We ran DFT-PBEsol on intermetallic YZrCo₂ (P4/mmm, No. 123) and found that its K_0 is 113 GPa.

We ran DFT (LDA) on the (001) surface of intermetallic Mn₂Pt₆Ni (Fmmm, No. 69) (5.8 Å thick) (remark: not the ground state; doubtful: it includes the strain energy of another functional's geometry) and found that its surface energy is 2.60 J/m^2.

We ran PET-OMAD-S (machine-learned potential) on intermetallic Sr₆RhGa₂ (P-62m, No. 189) and found that its C44 is 19.00 GPa, its polycrystalline Poisson's ratio ν (Hill average) is 0.300, its polycrystalline P-wave velocity is 3.043 km/s, its v_t (polycrystal) is 1.628 km/s and its Θ_D (elastic) is 169.3 K.

We ran DFT-HSE06 on KClF₂ (R-3m, No. 166) and found that its E_f is -1.70 eV atom⁻¹.

When intermetallic RhCoZnAl (F-43m, No. 216) is calculated with DFT (LDA), the electronic density of states near the Fermi level (within about 0.2 eV) is 0.476 states/eV per atom and the Fermi velocity averaged over the Fermi surface is 4.619 10⁵ m/s.

We ran DFT-r2SCAN on a neutral Bi-site vacancy in intermetallic La₆AlBi (P4/mmm, No. 123) (32-atom simulation cell, with respect to the elemental phases) and found that its formation enthalpy is 3.95 eV.

We ran MACE-MPA-0 (machine-learned potential) on the (110) surface of PuTe (Fm-3m) (10.9 Å film) and found that its surface energy is 0.78 J/m^2.

We ran HSEsol+SOC on an atomically thin sheet of Hf₂Pt₃S₇Se₃ (Cm, No. 8) (thickness 1 layer) and found that its calculated minimum vertical band gap is 1.492 eV.

We ran DFT-HSE06 on a Fe-for-vanadium substitution in yttrium vanadium oxide Y₂VO₅ (C2/c, No. 15) (substituted fraction x = 1/4) and found that its unit-cell parameter a is 15.08 Å, its b-axis length is 6.835 Å, its c-axis length is 10.37 Å, its average nearest-neighbor distance at the 4-coordinate dopant site is 1.861 Å and its change in average atomic volume is 0.289 %.

When the (010) surface of TlInTiF6 (Cm) (6.0 Å film) is calculated with DFT-HSE06, the electron affinity (EA) is 2.60 eV.

We ran DFT-r2SCAN on W substituting for In in Nb3In (Pm-3n) (1 in 8) and found that its unit-cell parameter a is 5.294 Å, its average nearest-neighbor distance at the 12-coordinate dopant site is 2.904 Å and its change in average atomic volume is -0.695 %.

We ran DFT-r2SCAN on a neutral Zr-site vacancy (15-fold site) in zirconium iridium nitride Zr₃IrN (Cmcm, No. 63) (supercell of 30 atoms) and found that its electronic density of states near the Fermi level (within about 0.4 eV) is 0.606 states/eV per atom.

We ran DFT (LDA) on a neutral La-site vacancy (12-fold site) in intermetallic La₂Zn₂Al₃ (P2₁/m, No. 11) (28-atom simulation cell, with respect to the elemental phases) (remark: doubtful: it includes the strain energy of another functional's geometry) and found that its formation enthalpy is 4.03 eV.

We ran DFT-r2SCAN on the (100) surface of hafnium tantalum germanide Hf₂TaGe₂ (P4/mbm, No. 127) (10.3 Å thick) and found that its nearest-neighbor distance averaged over all atoms is 2.660 Å, its distance between the top and bottom atomic planes of the slab is 9.002 Å and its minimum atomic pair distance r_min is 2.571 Å.

We ran DFT-r2SCAN on Sc₆AsS₅ (C2/m, No. 12) and found that its electronic density of states near the Fermi level (within about 0.4 eV) is 0.483 states/eV per atom.

When a Pd-for-In substitution in rock-salt InAs (Fm-3m, No. 225) (substituted fraction x = 1/16) is calculated with SevenNet-0 (machine-learned potential), the substitution energy E_sub is -0.22 eV.

We ran SevenNet-l3i5 (machine-learned potential) on a N-for-O substitution in BaZnOS (P3m1, No. 156) (substituted fraction x = 1/9) and found that its substitution energy E_sub is 4.90 eV.

We ran DFT-HSE06 on the indium nitride InN and found that its calculated band gap is 0.70 eV. When InN (P63mc) is measured, the band gap is 0.7 eV (300 K, direct).

We ran DFT-r2SCAN on a Sn-for-Ge substitution in chalcopyrite ZnGeP₂ (substituted fraction x = 1/16) and found that its substitution energy E_sub is 0.21 eV.

When a Na-for-K substitution in K₂P₂O₅F₂ (C2/c, No. 15) (substituted fraction x = 1/8) is calculated with DFT (LDA) (remark: doubtful: it includes the strain energy of another functional's geometry), the substitution energy E_sub is 0.38 eV.

We ran DFT-HSE06 on Nb₆Mo₂CoNi₃Cu₄ (Fmm2, No. 42) (remark: doubtful: it includes the strain energy of another functional's geometry) and found that its E_f is 0.12 eV atom⁻¹.

When the (110) surface of intermetallic IrPdCuGa (F-43m, No. 216) (10.6 Å thick) is calculated with optB88-vdW (remark: doubtful: it includes the strain energy of another functional's geometry), the surface energy is 1.69 J/m^2.

When Hg₂Zn₂SeTe₃ (Pm, No. 6) is calculated with DFT-HSE06 (remark: doubtful), the calculated largest eigenvalue gap in the neighborhood of the Fermi level is 0.460 eV.

We ran DFT-r2SCAN on the (010) surface of lanthanum yttrium indium telluride La₂YIn₃Te₆ (C2/m, No. 12) (13.3 Å thick) and found that its electron affinity (EA) is 2.99 eV.